Calculated properties

Calculations on the Ta₂Se/monolayer ZrSe₂ junction with r2SCAN+rVV10 with HSE06 band edges (remark: this method failed a lab check: a barrier's change between two contacts, against spectra) yield an electron Schottky barrier of 0.205 eV and a hole Schottky barrier of 0.837 eV.

With r2SCAN+rVV10 with HSE06 band edges, we obtain for a Pt(111) contact on GaAsO₄(0001), lattice match 2 (remark: this method failed a lab check: a barrier's change between two metals on one substrate) an electron Schottky barrier of 1.53 eV and a hole Schottky barrier of 3.78 eV.

With r2SCAN+rVV10 with HSE06 band edges, we obtain for a K(110) contact on RbO(011) (remark: this method failed a lab check: a barrier's change between two metals on one substrate) an electron Schottky barrier of 1.95 eV and a hole Schottky barrier of 1.55 eV.

With r2SCAN+rVV10 with HSE06 band edges, we obtain for a ZrTe₂(0001) contact on Zn₂SnO₄(101) [spinel (111)] (remark: this method failed a lab check: a barrier's change between two metals on one substrate) an electron Schottky barrier of 1.74 eV and a hole Schottky barrier of 1.07 eV.

Calculations on a TaSi₂(101̄0) contact on BaMgF₄(010) with r2SCAN+rVV10 with HSE06 band edges (remark: this method failed a lab check: a barrier's change between two metals on one substrate) yield an electron Schottky barrier of 2.26 eV and a hole Schottky barrier of 7.21 eV.

With r2SCAN+rVV10 with HSE06 band edges, we obtain for a Nb₃B₄(001) contact on GaP(110) (remark: this method failed a lab check: a barrier's change between two metals on one substrate) an electron Schottky barrier of 1.58 eV and a hole Schottky barrier of 0.634 eV.

Calculations on Pmmn CuTe(001) on Fm-3m CaO(100) with r2SCAN+rVV10 with HSE06 band edges (remark: this method failed a lab check: a barrier's change between two metals on one substrate) yield an electron Schottky barrier of 4.42 eV and a hole Schottky barrier of 0.892 eV.

With r2SCAN+rVV10 with HSE06 band edges, we obtain for a ZrB₂(101̄1) contact on CaSO₄(001) (remark: this method failed a lab check: a barrier's change between two metals on one substrate) an electron Schottky barrier of 3.30 eV and a hole Schottky barrier of 4.91 eV.

With r2SCAN+rVV10 with HSE06 band edges, we obtain for a Pd₄Se(001) contact on cubic LaAlO₃(100), lattice match 2 (remark: this method failed a lab check: a barrier's change between two metals on one substrate) an electron Schottky barrier of 1.83 eV and a hole Schottky barrier of 3.03 eV.

With r2SCAN+rVV10 with HSE06 band edges, we obtain for a Hf₃AlN(021) contact on Lu₂Si₂O₇(110) (remark: this method failed a lab check: a barrier's change between two metals on one substrate) an electron Schottky barrier of 1.69 eV and a hole Schottky barrier of 5.04 eV.

Calculations on a TaRu(101) contact on SrMnO₃(110) with r2SCAN+rVV10 with HSE06 band edges (remark: this method failed a lab check: a barrier's change between two metals on one substrate) yield an electron Schottky barrier of 0.135 eV and a hole Schottky barrier of 1.82 eV.

Calculations on Fm-3m Au(100) on Pa-3 MgTe2(100), fit 3 with r2SCAN+rVV10 with HSE06 band edges (remark: this method failed a lab check: a barrier's change between two metals on one substrate) yield an electron Schottky barrier of 1.02 eV and a hole Schottky barrier of 0.720 eV.

With r2SCAN+rVV10 with HSE06 band edges, we obtain for an α-W(111) contact on CaGa₄O₇(201̄) (remark: this method failed a lab check: a barrier's change between two metals on one substrate) an electron Schottky barrier of 0.618 eV and a hole Schottky barrier of 3.87 eV.

Calculations on a Pd(110) contact on CdTe(110) with r2SCAN+rVV10 with HSE06 band edges (remark: this method failed a lab check: a barrier's change between two metals on one substrate) yield an electron Schottky barrier of 0.198 eV and a hole Schottky barrier of 1.09 eV. When Pd on CdTe is measured, the Schottky barrier for electrons is 0.86 eV (300 K, n-type; average where reported values spread).

With r2SCAN+rVV10 with HSE06 band edges, we obtain for a Hf(0001) contact on hexagonal MoTe₂(0001) (remark: this method failed a lab check: a barrier's change between two metals on one substrate) an electron Schottky barrier of 0.498 eV and a hole Schottky barrier of 0.710 eV.

With r2SCAN+rVV10 with HSE06 band edges, we obtain for a PtSe₂(0001) contact on Cu₃PSe₄(010) (remark: this method failed a lab check: a barrier's change between two metals on one substrate) an electron Schottky barrier of 0.581 eV and a hole Schottky barrier of 0.491 eV.